the Al adatom on Al-terminated fluorite PtAl2(111), ideal cut, lowest-energy termination; PBEsol + transition-state theory with r2SCAN vibrations (remark: the same calculation in r2SCAN missed its lab check on pure metals' adatoms); log10 of the defect's own diffusion coefficient in cm²/s at 300 °C -9.7; log10 of the surface mass-transport diffusivity δD in cm³/s at 100 °C (stoichiometric crystal) -25.0; log10 of the surface mass-transport diffusivity δD in cm³/s at 300 °C (stoichiometric crystal) -19.4; log10 of the surface mass-transport diffusivity δD in cm³/s at 400 °C (stoichiometric crystal) -17.8